Calculated properties

gaseous Ge(OMe)2⁻, doublet, anion of: dimethoxogermanium; ωB97X-D3(BJ); zero-point energy EZP 2.227 eV
perovskite BaTiO3 with 3 Zr for Ti in 8 formula units, one quasi-random cell, stress-free, space group Cm, pseudocubic axes a ≤ b ≤ c; DFT-LDA (remark: the same calculation in r2SCAN+rVV10 missed its lab check; the cell is polar, so this may be a frozen ferroelectric's response); soft-mode frequency ωs in the a direction 131 cm⁻¹; frequency of the soft mode polarized along b 119 cm⁻¹; c-axis soft-mode frequency 119 cm⁻¹; relative weight of the soft mode in the phonon part of the permittivity (E ∥ a) 0.54; proportion of the ionic dielectric response along b arising from the soft phonon 0.25; soft-mode fraction of the ionic dielectric tensor component ε_ion,cc 0.25
clean Pnma-NiSi(010) (shortest cell edge along b), etch step CCl4(g) → CCl2 (on 2 Ni) + 2 Cl (each on 1 Si), where the CCl2 is held only through its Cl, with no bond from its C to the surface (CCl4 breaking its C-Cl bond), A = 1.13 nm² per surface cell; rev-vdW-DF2//r2SCAN+rVV10 (remark: not checked against measurements; a far lower form of the product probably exists; a structure isn't fully relaxed; the surface is metastable, as it has a lower form); reverse activation energy 1.46 eV
amorphous SiO2 with 4.1 F per nm², ligand transfer F* + SiHCl(CH3)2 → Cl* + SiHF(CH3)2, which hands Cl to a top Si atom (originally bonded to 3 O and 1 F), 1.45 nm² cell; ωB97M-V//r2SCAN+rVV10 (remark: not checked against measurements; one patch of a glass that a learned potential made); adsorption energy before reaction (negative if bound) -0.51 eV; ΔEr from isolated reactants to desorbed products 0.16 eV; reaction energy to the adsorbed products, referenced to the separated reactants, excluding desorption -0.23 eV; desorption energy (E_des) of the gas-phase product 0.39 eV
SiF2 adsorbed on Ru(0001)-(2×2)-O with 0.25 ML O in hcp hollows, 0.99 intact molecules per nm²; r2SCAN+rVV10 (remark: a bond of the surface opens); net Bader charge of the adsorbate 0.85 e; adsorption-induced work function change 0.54 eV
the gas-phase reaction LaCl2(NEt2) → LaCl2 + NEt2; a collision-limit estimate on ωB97M-V//PBE0-D3(BJ) (remark: not checked against measurements); log₁₀ of the upper-bound high-pressure-limit rate coefficient in s⁻¹ at 200 °C -22.3; log₁₀ of the upper-bound high-pressure-limit rate coefficient in s⁻¹ at 300 °C -15.1; log₁₀ of the upper-bound high-pressure-limit rate coefficient in s⁻¹ at 400 °C -10.1
gas-phase dissociative ionization e⁻ + AcOnBu → nBu⁺ (rearranged) + OAc + 2 e⁻, parent molecule: butyl acetate; r2SCAN-D4//ωB97X-D3(BJ); thermochemical threshold at 0 K 10.37 eV
gas-phase dissociation SnMe3(acac)⁺ → SnMe2(acac) + CH3⁺, acac: acetylacetonato; ωB97M-V//ωB97X-D3(BJ) (remark: not checked against measurements); dissociation energy D_0 5.10 eV
electron-impact dissociative attachment of MoCl4(NH2) gas forming MoCl3(NH2) and Cl⁻; ωB97M-V//ωB97X-D3(BJ) (remark: not checked against measurements); thermochemical threshold at 0 K -1.26 eV
non-crystalline SiCN hydrogenated to 39 at.% H (cell formula Si36N22C28H54), one Ne atom; r2SCAN on r2SCAN+rVV10 geometries (remark: not checked against measurements; the glass is a bond-switching model); median over 5 cells of the minimum solution energy (relative to the free gas, negative if bound) -0.05 eV
Si2N2O on Si(001), Si dangling bond (backed by three Si, a centre of the Pb family) near the interface, 0.8 Å into the Si from interface 1, total charge 0, reaction: Si• + H2 → Si-H + H; r2SCAN+rVV10 (remark: one path at one site in one model; the released atom ends up bonded, not free; an end point may not be fully relaxed; the path dips below its start; the products have a lower arrangement; the same calculation in HSE06 missed its lab check); energy change of the reaction (products minus reactants) 0.26 eV
W2N (space group I41/amd), r2SCAN structure; PBEsol + Boltzmann transport with a constant mean free path (remark: not checked against measurements; the lattice has imaginary phonons at 295 K in one or more functionals); [ρ(B) − ρ(0)]/ρ(0) (orbital, B ⊥ J, mean of three axes, Bλ = 100 T nm) 1.2 %; [ρ(B) − ρ(0)]/ρ(0) (orbital, B ⊥ J, mean of three axes, Bλ = 1000 T nm) 39 %; ordinary (orbital) longitudinal magnetoresistance averaged over three axes at a field–mean-free-path product of 100 T nm 0.55 %; ordinary (orbital) longitudinal magnetoresistance averaged over three axes at a field–mean-free-path product of 1000 T nm 16 %